Computed values

1. clean RuAl(110) slab, Cl atom (bonded to 2 Ru and Al of the surface) of reacted SiMe3Cl (split into C2H6Si (on Ru), CH3 (on Ru) and Cl (on Al and Ru)), coverage 1.00 per nm²: r2SCAN ΔSCF on r2SCAN+rVV10 geometries (remark: its lab check passed, but had no case like this; other products may be lower) Cl 2p3/2 XPS peak position on a Fermi-referenced binding-energy scale calibrated with one measured line 198.84 eV
2. Mo(110), with half a layer of O in threefold hollows (2×1), Cl atom (in Cl4Ta; bonded to Ta; one of 2 alike) of reacted TaCl5 (split into Cl4Ta (on Mo and O) and Cl (on Mo)), coverage 0.89 per nm²: PBEsol ΔSCF on r2SCAN+rVV10 geometries (remark: its lab check passed, but had no case like this; other products may be lower) Cl 2p3/2 XPS peak position on a Fermi-referenced binding-energy scale calibrated with one measured line 198.49 eV